Simulation summary

Within DFT (r2SCAN), a (100) film of Ba1 Bi1 In3 (roughly 7 Å in thickness, outermost In sites occupied by Al) (remark: doubtful) is found to have an electronic density of states near the Fermi level (within about 0.2 eV) of 0.636 states/eV per atom.
Within DFT (PBEsol), MnIr2Co (I-4m2) is found to have an electronic density of states near the Fermi level (within about 0.2 eV) of 1.015 states/eV per atom, an average Fermi velocity of 3.348 10⁵ m/s, a spin polarization around the Fermi energy of 24.72 % and a highest spin magnetic moment among all atomic sites of 2.199 μ_B.
Within hybrid DFT (HSE06), the (100) surface of MnNiCu2 (I-4m2) (7.2 Å film) is found to have an electronic density of states near the Fermi level (within about 0.2 eV) of 0.294 states/eV per atom, a spin polarization around the Fermi energy of -3.01 % and a highest spin magnetic moment among all atomic sites of 4.370 μ_B.
A (110) film of Sc3GaO (about 13 Å thick (on the ordered crystal's own axes), with Y for the outermost Sc) was studied in hybrid DFT (HSE06), where its electronic density of states near the Fermi level (within about 0.2 eV) equals 0.493 states/eV per atom.
Within WC, Ag1 Au2 Cu1 Sn2 (Immm) is found to have an electronic density of states near the Fermi level (within about 0.2 eV) of 0.335 states/eV per atom.
A sheet of Te2 Ti3 (I4/mmm) (3-layer slab) was studied in r2SCAN+rVV10, where its electronic density of states near the Fermi level (within about 0.2 eV) equals 0.742 states/eV per atom.
Cu1 La1 Ni1 Si2 (I4̄m2) was studied in r2SCAN+SOC, where its electronic density of states near the Fermi level (within about 0.2 eV) equals 0.426 states/eV per atom.
a (100)-oriented Ga1 Pd2 Sr2 surface (Fdd2) (10.1 Å slab) was studied in SG4, where its electronic density of states near the Fermi level (within about 0.2 eV) equals 0.705 states/eV per atom.
a (112̄0)-oriented La2 Rh1 surface (R3̄m) (8.5 Å slab) was studied in optPBE-vdW, where its electronic density of states near the Fermi level (within about 0.2 eV) equals 1.170 states/eV per atom.
a (010)-oriented N6 Sc5 Zr1 surface (C2/m) (4.8 Å slab) was studied in hybrid DFT (HSE06), where its electronic density of states near the Fermi level (within about 0.2 eV) equals 0.182 states/eV per atom.
Within DFT (r2SCAN), a (101̄0)-oriented Fe3 Ta2 V1 surface (P6₃/mmc) (12.6 Å slab) (remark: doubtful) is found to have an electronic density of states near the Fermi level (within about 0.2 eV) of 0.889 states/eV per atom, a spin polarization around the Fermi energy of 0.37 % and a highest spin magnetic moment among all atomic sites of 2.630 μ_B.
A (100) film of Al2 Sr1 Zn2 (approximately 8 Å thick, indexed in the unit cell of the ordered structure) was studied in DFT (LDA) (remark: doubtful), where its electronic density of states near the Fermi level (within about 0.2 eV) equals 0.465 states/eV per atom.